First-principles data

PBEsol+SOC predicts that tetragonal SrCoSi6 (No. 123) (on the lattice of SrCoAl6) (remark: doubtful: a control may not isolate what it is meant to, or may not be quite as described) has a D(E) averaged from about 0.2 eV below to about 0.2 eV above E_F of 0.331 states/eV per atom.

In experiments on Y2O3 (Ia-3), the band gap is 5.5 eV. BLYP predicts that orthorhombic yttrium sesquioxide (No. 60) has a computed E_g (direct) of 4.422 eV.

mBEEF predicts that cubic Mg3Te2Cl2 (No. 199) has a ΔH_f of -1.35 eV/atom.

rSCAN predicts that NbMn4Mg (F-43m) has a magnetization M of 2.12 μB/atom.

revPBE0 gives cubic LiTiRhGe (No. 216) (on the lattice of LiHfRhGe) a computed E_g (direct) of 2.829 eV.

SevenNet-0 (machine-learned potential) predicts that MgCdHg4Te6 (P3m1) has a modulus of rigidity (Hill average) of 9.62 GPa, a Hill-averaged Young's modulus of 26.36 GPa, an elastic tensor component C11 of 49.92 GPa, an elastic tensor component C12 of 27.72 GPa, an elastic tensor component C13 of 24.51 GPa and an elastic tensor component C33 of 51.75 GPa.

PET-OMat-S (machine-learned potential) gives tetragonal Cr2In (No. 139) an elastic tensor component C44 of 85.29 GPa, a Poisson's ratio (Voigt–Reuss–Hill average) of 0.191, a polycrystalline longitudinal sound velocity of 4.604 km s⁻¹, a polycrystalline transverse sound velocity of 2.846 km s⁻¹ and a θ_D from elastic constants of 380.5 K.

MS-B86bl gives AgSc2In (Pmmm) a D(E) averaged from about 0.2 eV below to about 0.2 eV above E_F of 0.683 states/eV per atom and an average Fermi velocity of 3.388 10⁵ m/s.

r²SCAN+D4 predicts that tetragonal BaAgO2 (No. 123) has a computed bandgap energy of 0.00 eV.

PBEsol predicts that cubic Laves phase NdIr2 has a softest optical mode frequency at q = 0 (negative if unstable) of 59.71 1/cm.

PET-OMat-S (machine-learned potential) gives L12 Fe3Ga (+2% biaxial strain in the (001) plane) a strain energy per atom of 2.596 meV per atom and an average in-plane stress (σ_xx + σ_yy)/2 (tensile > 0) of 1.543 GPa.

HSE06 predicts that monoclinic La2YFe2RuSi6 (No. 12) has a computed bandgap energy of 0.00 eV.